Computed values

According to r²SCAN molecular dynamics, the recoil ejection of Cu from the surface of clean (110) surface of copper (kick along the outward normal to the Cu atom, which has 11 Cu-Cu bonds to the surface and lies 1.14 Å below the highest atom, 0.72 nm² cell at 0 K, one trajectory after a recoil of 5.978 eV) has a force pulling the Cu back (at 13.75 fs) of 1.64 eV/Å, a force pulling the Cu back (at 25.12 fs) of 0.73 eV/Å, a force pulling the Cu back (at 39.34 fs) of 0.17 eV/Å, a force pulling the Cu back (at 51.33 fs) of 0.70 eV/Å, a force pulling the Cu back (at 66.21 fs) of 1.39 eV/Å and a force pulling the Cu back (at 82.55 fs) of 1.72 eV/Å.